DFT results

Calculations on Zr3Si5C8 in P3m1, #156 with HSE06 yield a calculated widest gap near the Fermi level of 1.440 eV and a calculated gap between filled and empty levels of 1.440 eV.

With r2SCAN, we obtain for MgZrPdAg in F-43m, #216 a formation energy of -0.40 eV/atom.

With MACE-MPA-0 (machine-learned potential), we obtain for Cd_Al in cubic Laves phase ytterbium dialuminide (1 in 16) a substitution energy of 0.19 eV.

With r²SCAN+SOC, we obtain for neutral Va_Zr in ZrTi3Ge2 in I4mm, #107 (30-atom cell, from the pure elements) (remark: doubtful: it includes the strain energy of another functional's geometry) a formation energy of 4.13 eV.

Calculations on a neutral Se vacancy (site 1 of 3) in SnGe6Se3Te4 in Cm (42-atom cell, from the pure elements) with MACE-MPA-0 (machine-learned potential) (remark: doubtful: it includes the strain energy of another functional's geometry) yield a formation energy of 2.19 eV.

Calculations on Ba2Ga3Ge in P6/mmm, #191 with r2SCAN yield a density of states within about 0.4 eV of the Fermi level of 0.420 states/eV per atom and an energy of mixing from BaGa2 and BaGe2 in the P6/mmm structure of -65.76 meV/atom.

With r2SCAN, we obtain for a (10-11) film of SrZn2 (about 14 Å thick, with Eu for the outermost Sr) a work function of 2.84 eV.

With r2SCAN, we obtain for neutral Va_Rh in RhNiCu2Al4 in Amm2, #38 (32-atom cell) a mean outward shift of the defect site's first shell of neighbours of -0.033 Å and a largest shift of a host atom of 0.095 Å.

With PBEsol, we obtain for the (11-20) face of RuRh2Co in R-3m, #166 (5.3 Å film) a magnetic moment of 0.47 μB/atom.

With PBEsol+DMFT, we obtain for neutral Ni_Co (next to 4 Ni and 8 Pt) in Co3Pt4Ni in I4/mmm, #139 (32-atom cell) a largest lasting moment of a d shell in the paramagnet of 1.548 μB and a largest instantaneous moment of a d shell of 1.894 μB.

With r2SCAN, we obtain for the (11-20) surface of PdNiAuIn2 in P3m1 (6.5 Å film) a work function of 4.46 eV.

Calculations on cadmium metastannate in R-3c, #167 with HSE06 yield a lattice constant a of 5.550 Å, a lattice constant c of 13.88 Å, a density of 7.512 g/cm³, a mean distance to the nearest neighbour of 2.087 Å and a mean distance from Cd to its 3 nearest neighbours of 2.184 Å. Experiment gives CdSnO3 (perovskite type, Pnma) a density of 7.615 g/cm³ (X-ray cell volume).

With PBEsol, we obtain for a (010) film of Sc3Ta2NbC6 (about 14 Å thick ({11-20} on the underlying hexagonal axes), with Hf for the outermost Sc) a density of states within about 0.2 eV of the Fermi level of 0.301 states/eV per atom.

Calculations on Zr5TiGa2C2 in Amm2, #38 with HSE06 yield a formation energy of -0.78 eV/atom.

With PET-OMAD-S (machine-learned potential), we obtain for Mg_In (13-fold site) in In8GaSn6 in R-3, #148 (1 in 16) a substitution energy of -0.25 eV.

With AM05, we obtain for Mg2Co3Ga in R-3m, #166 a density of states within about 0.4 eV of the Fermi level of 0.951 states/eV per atom, a spin polarisation near the Fermi level of -56.76 % and a largest spin moment on one atom of 1.304 μB.